DFT results

At the r²SCAN+rVV10 level, the reaction AlMe2(OiPr) → AlMe(OiPr)* + Me* (AlMe2(OiPr) = isopropoxodimethylaluminium) at a full inhibitor layer of (dimethylamino)trimethylsilane (bound by SiMe3(NMe2) → SiC5H14N* + ½ H2; 1.9 per nm²), less one molecule per cell, on pristine Ru(0001) (1.57 nm² supercell) (remark: not checked against measurements; an unconfirmed saddle) shows an apparent activation energy relative to the separated reactants of -2.56 eV.
At the rev-vdW-DF2 level, a parallel heterobilayer of SnS2 on HfS2 with AbC BcA stacking (site letters run upward, cations lowercase and anions uppercase, layers constrained to equal in-plane lattice constants) (remark: not checked against measurements) shows an electrostatic potential of the top vacuum region relative to the bottom one of -78.3 mV, an interlayer shear phonon frequency with the layers treated as rigid of 13.4 cm⁻¹ and a wavenumber of the rigid-layer breathing mode of 31.8 cm⁻¹.
At the r2SCAN level, the (110) surface of HfN (Fm-3m) (16.0 Å slab, relaxed in the 1×1 cell, cut between atomic planes 1.60 Å apart, with Hf and N outermost on both sides, for the N atom 0.09 Å below the outermost atom) (remark: r2SCAN probably overstates the clean faces' magnetism) shows a vertical shift from the bulk lattice site (positive towards the vacuum) of -0.12 Å, an in-plane shift Δr∥ from the bulk lattice site of 0.00 Å, a Bader charge of -1.76 e, a closest N-Hf contact of 2.116 Å and an atomic moment μat of 0.00 Bohr magnetons.
According to PBEsol ΔSCF on HSE06 geometries, the mean line of the regular Ga atoms inside the GaN in a stack of Al2O3/GaN(0001) (remark: one small model of the interface; the glass has partly ordered) has a Ga 2p binding energy measured from the GaN valence-band maximum minus that of gaseous GaCl3 measured from the vacuum level of -10.21 eV.